Simulation summary

Compound	Space group	Case	Theory	Result
SrGeSeO6	P312	-	GGA-PBEsol	frequency of the lowest Γ-point optical mode (negative values denote imaginary frequencies) 125.9 cm-1; average ε_∞ 3.594; static refractive index n(0) averaged over directions 1.896; double refraction (n_e − n_o) -0.184
orthorhombic Au2AgPd3In2	C222, No. 21	-	GGA-PBEsol	formation enthalpy -0.33 eV per atom
rhombohedral GaAl2BP4	R3m, No. 160	at the lattice parameters of GaAl2BAs4	PET-OMat-S (machine-learned potential)	frequency of the lowest Γ-point optical mode (negative values denote imaginary frequencies) 81.74 cm-1
trigonal TiWVC3	P3m1, No. 156	under biaxial strain of +0.5% in the (10-10) plane	GGA-PBEsol	calculated electronic band gap 0.00 eV